First-principles data

Cu2C2N2SeS (space group Pm), 3 + 3 superlattice | RS-DDH | theoretical band gap: 3.9 eV
NiO4Pt (space group P-3m1), superlattice period 2 + 2 | DFT-r2SCAN | theoretical band gap: 0.5 eV
AgCdNaSSe (space group P3m1), superlattice period 3 + 3 | DFT-HSE06 | theoretical band gap: 0.6 eV
GeIn2P4Zn (space group I-42m) | DFT-HSE06 | theoretical band gap: 1.7 eV